Computed values

Task: estimate the DD-PBE0 on HSE06 geometries result for substitutional Zr in diamond (carbon) (charge -1, spin 1/2, about D2d symmetry, nucleus: C with 4 C at 1.53 to 1.55 Å, 4.38 Å from the atom with the most spin, mean of 8 alike).
Answer: isotropic ¹³C hyperfine coupling a 8.56 MHz, axial ¹³C hyperfine coupling b (A∥ = a + 2b) 0.26 MHz and net spin on the atom (in its Voronoi cell) 0.002 electrons

Q: What does DD-PBE0 on HSE06 geometries give for Si on C's site next to vanadium (V, which isn't a vacancy) on Si's site in 4H-SiC (P63mc) (4H polytype, charge +2, spin 1/2, on the hexagonal site of C and the hexagonal site of Si, about Cs symmetry, nucleus: C with 4 Si at 1.89 to 1.95 Å and 1 V at 2.14 Å, 2.14 Å from the atom with the most spin, mean of 2 alike)?
A: The isotropic ¹³C hyperfine coupling a is -4.93 MHz, the axial ¹³C hyperfine coupling b (A∥ = a + 2b) is 3.11 MHz and the net spin on the atom (in its Voronoi cell) is 0.035 electrons.